Calculated properties

| formula | system | method | remark | net Bader charge on the adsorbate [e] | work function change on adsorption [eV] | magnitude of the adsorbate's Hirshfeld spin moment [μB] |
|---|---|---|---|---|---|---|
| CoCp2 adsorbed on bare Ir(111) | coverage 0.98 per nm², intact | r2SCAN+rVV10 | partly dissociated, with a bond stretched by over 18% | -0.05 | -1.82 | 0.00 |